Computed values

When the dissociation step *SiH3N(CH3)2 → *N(CH3)2 + *SiH3 on the (110) facet of Mo is calculated with harmonic transition-state theory on rev-vdW-DF2 (remark: this method missed its lab check on barriers; it probably has a faster way to split), the log10 k_f(200 °C) in s⁻¹ is 9.0, the log10 k_f(300 °C) in s⁻¹ is 9.8, the log10 k_f(400 °C) in s⁻¹ is 10.4, the log₁₀(k_−1/s⁻¹), reverse step, per site with θ = 1 for each reacting adsorbate, T = 300 °C is 6.4 and the log10 of the probability of reaction per surface impingement from the gas at 300 °C is 0.0.
We ran PBE0-D3(BJ)/SMD//B3LYP-D4 on the aqueous oxidation of the Si-H bond of Si(OSiH3)3-H (a cluster model of silicon's native oxide) by ClO⁻ (stepwise oxidation mechanism, 3 additional explicit waters, etchant concentration 1 mol/L) (remark: this method missed its lab check) and found that its Gibbs free energy barrier at 25 °C (largest rise from the reactants or any preceding minimum) is 58.3 kJ/mol and its log10 of the per-bond transition state theory rate in s⁻¹ at 25 °C in 1 M etchant is 2.6.
When the reaction WCl5(g) + 9/2 SiH2Cl2(g) → WSi2(s) + 5/2 SiCl2(g) + 9 HCl(g) is calculated with ωB97M(2) with measured sublimation enthalpies and rev-vdW-DF2's formation energy of the solid (remark: the same calculation in ωB97M-V missed its lab check), the enthalpy change of the reaction at 298 K is 5.87 eV.
We ran transition-state theory on r²SCAN+rVV10 on the reaction RuO2(μ-O)2* + H2 → (RuO2(μ-O)2·H2)* (with its H-H bond parted) on amorphous Si3N4 with 4.3 NH2 and 4.3 NH per nm², carrying the product of RuO4 → RuO4* (with new covalent bonds) (1.16 nm² slab cell, gas phase at 10 Pa) (remark: not checked against measurements; a spin crossing wasn't calculated; its edge-sharing tetrahedra may be unusually reactive; one patch of a glass that a learned potential made; the precursor's own reaction is doubtful; the slab has a lower form) and found that its log10 of the net turnover frequency in s⁻¹ at 150 °C, neglecting competing reactions is -5.6, its log10 of the net turnover frequency in s⁻¹ at 250 °C, neglecting competing reactions is -4.1, its log10 of the net turnover frequency in s⁻¹ at 350 °C, neglecting competing reactions is -3.0 and its log10 of the net turnover frequency in s⁻¹ at 450 °C, neglecting competing reactions is -2.3.
When Ga2O3 (space group C2/m) (β-Ga2O3 type, a > c > b, monoclinic angle 104°, pure shear stress on the (100) plane in the [010] direction) is calculated with r2SCAN meta-GGA (remark: on a k-mesh that may miss the band edges), the computed band gap at 0% shear strain is 2.96 eV, the computed band gap at 1.4% shear strain is 2.96 eV, the computed band gap at 3.5% shear strain is 2.94 eV, the computed band gap at 7% shear strain is 2.87 eV, the computed band gap at 10.5% shear strain is 2.76 eV and the computed band gap at 12.2% shear strain is 2.68 eV.
When Si_Zr in Al3Zr (space group I4/mmm) (D0_23 structure) is calculated with RPBE + defect scattering theory (remark: not checked against measurements), the orientationally averaged specific residual resistivity (dilute limit) is 23.9 μΩ cm per at.%.
When the gas-phase dissociative electron attachment e⁻ + NbF2Cl2 → NbF2Cl⁻ + Cl is calculated with r²SCAN-D4//ωB97X-D3(BJ) (remark: not checked against measurements; a ground state's spin is unsure), the reaction threshold energy from thermochemistry at 0 K is 2.96 eV.
When gaseous SO2Cl (name: chlorodioxosulfur) is calculated with ωB97X-D3(BJ), the distance between the central S atom and a coordinating O atom is 1.434 Å, the S-Cl internuclear distance is 2.063 Å, the angle between the S–Cl and S–O bonds is 108 degrees and the angle subtended at S by two O atoms is 122 degrees.